Simulation summary

r2SCAN+rVV10 predicts that the BiO2(100)/zinc-blende BN(110) interface has a work of separation of 0.27 J/m², a shortest distance across of 3.00 Å and an interface dipole of 0.00 eV.

HSE06 gives Pt dopant on the interfacial Ni site of the NiAl(001)/GaAs(001) contact (1.56×10¹⁴ per cm²) (remark: an idealized interface; the same calculation in r2SCAN failed its lab check on Si and Ge) an energy relative to the main interface site (in place of Ni, in the second atomic layer of NiAl) of 0.00 eV and an energy relative to the main interface site (in place of Ni, in the interior of NiAl) of 0.17 eV.